{"compound": "Co₃PtNi₈", "space_group": "C2/m", "method": "PBEsol", "volume per atom [Å3/atom]": 11}
{"compound": "ScNbP₂", "space_group": "Pmc2₁", "method": "r²SCAN", "volume per atom [Å3/atom]": 16}